Computed values

Crystal	Symmetry	Case	Method	Result
La2PtPdP2	P-6m2	-	PBEsol	DOS near E<sub>F</sub> (about ±0.2 eV) 0.361 states/eV per atom; arithmetic mean of the Voigt and Reuss shear moduli 49.17 GPa; modulus of elasticity (Hill average) 129.8 GPa; single-crystal elastic constant C11 216.8 GPa; single-crystal elastic constant C12 107.6 GPa; single-crystal elastic constant C13 80.31 GPa
BeAg₂TiSe₄	I4̄, #82	at 3 GPa	HSE06	atomic volume 22.4 Å3/atom
Pb<sub>2</sub>CGe	P-4m2	-	r2SCAN	ρ 8.318 g/cm3; nearest-neighbor distance averaged over all atoms 2.494 Å; unit cell dimension a 4.089 Å; lattice constant c 11.92 Å; average distance from the Pb site to its first coordination shell 2.482 Å
PdAu<sub>2</sub>In	P4/mmm	-	r2SCAN	unit cell dimension a 4.107 Å; lattice constant c 4.138 Å; ρ 14.64 g/cm3; nearest-neighbor distance averaged over all atoms 2.904 Å; shortest interatomic distance involving Au 2.904 Å